Q: What does DD-RSH-CAM give for a Ce atom occupying a Hf lattice site in polar orthorhombic HfO₂ [No. 29] (remark: this charge state isn't settled)?
A: The distance between Ce and its nearest neighbor O in the +2 charge state is 2.09 Å, the magnitude of the Ce displacement from its lattice site for defect charge +2 is 0.16 Å, the distance between Ce and its nearest neighbor O in the 0 charge state is 2.10 Å, the magnitude of the Ce displacement from its lattice site for defect charge 0 is 0.10 Å, the distance between Ce and its nearest neighbor O in the -1 charge state is 2.19 Å and the magnitude of the Ce displacement from its lattice site for defect charge -1 is 0.13 Å.

Q: What does LAK on r2SCAN geometries give for an O atom (bonded to 2 In and 1 Ga; 2.82 Å from the defect) at an O vacancy holding two H (charge 0; as two H on metals; the missing O was bonded to 2 In and 1 Ga; nearest metals Ga at 1.9 Å, In at 2.1 Å, In at 2.2 Å, Ga at 3.6 Å and In at 3.7 Å) in amorphous In-Ga oxide (In:Ga = 1:1) (remark: such values missed their lab check; a learned potential made the glass)?
A: The NQCC C_Q for ¹⁷O is 4.44 MHz.